transition-state theory on r²SCAN+rVV10 gives the reaction [C4H11O3P]* + Mo(CO)6 → [C4H11O3P]Mo(CO)5* + CO at a full inhibitor layer of butylphosphonic acid (bound by BuPO3H2 → PC4H10O3* + ½ H2; 5.4 per nm²) on bare W(110) (1.48 nm² cell, gas at 10 Pa) (remark: not checked against measurements; from a constrained structure, not a true saddle; with estimated vibrations) an Arrhenius E_a of the reaction from the adsorbed state at 250 °C of 5.33 eV, a log10 of the pre-exponential factor for the reaction from the adsorbed state in s⁻¹ at 250 °C of 10.0, a log10 of the first-order rate constant for reaction of the adsorbed species, in s⁻¹, at 250 °C of -41.4 and a log10 of the reactive uptake coefficient at 250 °C of -53.6.
transition-state theory on optB88-vdW//r²SCAN+rVV10 gives the reaction NH2* + aniline → NHPh* + NH3 on (001)-oriented monoclinic HfO2 with an aminated surface of 3.8 NH2 bridges and 3.8 OH bridges per nm² (1.06 nm² surface unit cell, gas-phase pressure of 10 Pa) (remark: r2SCAN+rVV10 missed its lab check on sticking probabilities; the slab has a lower form) an Arrhenius E_a of the reaction from the adsorbed state at 250 °C of 0.76 eV, a log10 of the first-order rate constant for reaction of the adsorbed species, in s⁻¹, at 250 °C of 5.6, a lg(k_rev/s⁻¹), T = 250 °C of 12.3 and a log10 of the reactive uptake coefficient at 250 °C of -3.9.